Li3GaSiO5 (Pna21); DFT-r2SCAN (remark: signs depend on the cell's orientation); piezoelectric strain coefficient (d15) -4.7 pC/N; piezoelectric strain coefficient (d24) -4.5 pC/N; piezoelectric strain coefficient (d31) -3.4 pC/N; piezoelectric strain coefficient (d32) -4.3 pC/N; piezoelectric strain coefficient (d33) 8.4 pC/N
orthorhombic lanthanum ytterbium oxide (Pnma), temperature: 300 K; DFT-r2SCAN; lattice thermal conductivity within one 100 nm grain (a) 2.1 W/(m K); lattice thermal conductivity within one 100 nm grain (b) 1.9 W/(m K); lattice thermal conductivity within one 100 nm grain (c) 2.0 W/(m K)